Simulation summary

compound	symmetry	case	method	remark	result	experiment
Mg4ZnSe5	Cmc2_1	-	r2SCAN+rVV10	-	calculated band gap 3.02 eV	-
SrCaZn	P4/nmm	-	r2SCAN	-	bulk modulus 22 GPa	-
LaCr3(BO3)4	R32	-	r2SCAN+U	-	shear modulus 71 GPa; Young's modulus 188 GPa	-
Ca3Rh2Bi3	Cmcm	-	r2SCAN	-	shear modulus 29 GPa; Young's modulus 75 GPa	-
TlYP2Se6	P21	-	r2SCAN+rVV10	-	calculated band gap 1.67 eV	-
CaAl4O7	C2/c	-	r2SCAN	-	electronic permittivity by r2SCAN 2.68	-
GaGeO3	P-31m	-	DD-RSH-CAM with spin-orbit coupling	-	calculated band gap 5.46 eV	-
ZnV4(PO4)6	P-1	-	r2SCAN+U	-	shear modulus 62 GPa; Young's modulus 157 GPa	-
Bi2AsSe	R-3m	-	r2SCAN+rVV10	-	formation energy -0.11 eV per atom	-
Ag4SiO4	P4_2/n	-	r2SCAN's bands fitted to HSE06's (with spin-orbit coupling)	-	band gap of the bands used, in HSE06 with spin-orbit coupling 1.84 eV	-
orthorhombic perovskite CaTiO3	-	-	r2SCAN	-	electronic permittivity 5.63	electronic permittivity = 6.3 (perovskite)
CdAlSbTe(10-14)	R3m	-	r2SCAN+rVV10	-	surface energy 0.69 J/m²	-
SrCaTl(100)	Pnma	-	PBEsol	-	surface energy 0.60 J/m²	-
Ca4MnTiO8	P-1	-	harmonic phonons in HSE06 (as a correction to r2SCAN's, with PBEsol+U's Born charges)	-	mean phonon frequency by HSE06 340.6 cm⁻¹; zero-point energy by HSE06 63.3 meV per atom; lowest phonon among the waves that double the cell (negative if imaginary) by HSE06 43 cm⁻¹; highest phonon by HSE06 859 cm⁻¹	-
NiRhTeO6	P4_2nm	temperature: 300, mass of: Rh, mass: 45.0	Boltzmann equation in the hybrid HSE06, with Rh's mass set to 45	without scattering by spins	lattice thermal conductivity along b at 300 K by the Boltzmann equation in HSE06, with one element's mass changed 26.26 W/(m K); lattice thermal conductivity along c at 300 K by the Boltzmann equation in HSE06, with one element's mass changed 32.39 W/(m K)	-
Pr3GaSe2	C2/m	-	r2SCAN	-	formation energy -1.66 eV per atom	-